Task: estimate the r2SCAN result for Hg4ZnSe4Te [Imm2] (+1% biaxial strain in the (001) plane).
Answer: lattice constant a 4.389 Å, lattice constant b 4.415 Å, lattice constant c 30.49 Å, density 7.372 g/cm³, mean distance to the nearest neighbour 2.649 Å and shortest distance from Hg to its first shell of neighbours 2.682 Å

Task: estimate the r2SCAN result for Ag2TlInS4 [I-4].
Answer: lattice constant a 5.909 Å, lattice constant c 11.52 Å, density 5.478 g/cm³ and mean distance to the nearest neighbour 2.511 Å

Q: What does r2SCAN+rVV10 give for SiSb4Te7 [P-3m1] (+2.4% equibiaxial strain in (0001))?
A: The lattice constant a is 4.353 Å, the lattice constant c is 23.46 Å, the density is 6.075 g/cm³, the mean distance to the nearest neighbour is 3.021 Å, the shortest distance from Te to its first shell of neighbours is 2.964 Å and the longest distance from Te to its first shell of neighbours is 3.200 Å.

Task: estimate the HSE06 result for GeS2 [I-42d] (uniaxial strain ε = +1.5% along [001]).
Answer: lattice constant a 5.688 Å, lattice constant c 9.146 Å, density 3.070 g/cm³, mean distance to the nearest neighbour 2.227 Å, shortest distance from S to its first shell of neighbours 2.227 Å and longest distance from S to its first shell of neighbours 2.227 Å
In the lab, unstrained GeS2 (II, I-42d) shows a = 5.48, c = 9.14 Å. In the lab, unstrained GeS2 (phase not stated) shows a density of 3.01 g/cm³.